Simulation summary

compound  system  functional  remark  q_C (IAO, ground state) [e]
SiO2-covered 4H-SiC(11-20)  C atom (bonded to 1 C at 1.26 Å and 2 Si at 1.89 to 1.92 Å; bonded to the added C; 6.4 Å into the 4H-SiC from the interface) at interstitial C (charge +2; 7.3 Å into the 4H-SiC from the interface) in a stack  HSE06  one small model of the interface  -0.28